| compound | symmetry | case | method | remark | result |
|---|---|---|---|---|---|
| HfTiAsP | P63mc | - | MS2 | - | volume per atom 17.2 Å3/atom |
| TiIrGe | P-6m2 | -1.5% uniaxial strain along [0001] | HSE06 | without LO-TO splitting | top zone-centre optical mode 267 1/cm |